DFT results

crystal & space group & method & result \\
\hline
LiTaSiO$_5$ & C2/c, No. 15 & DFT-r2SCAN & energy above hull 6 meV/atom; cohesive energy 6.53 eV/atom; density 5.14 g/cm³; formation energy with spin-orbit coupling -2.978 eV/atom \\
K2TeCl6 & P21/c & r²SCAN and r²SCAN+rVV10 & electronic permittivity 3.23; ionic permittivity 3.52; refractive index 1.80; birefringence 0.007; reflectance below the gap 0.081; electronic polarisability 26.0 Å³ per formula unit \\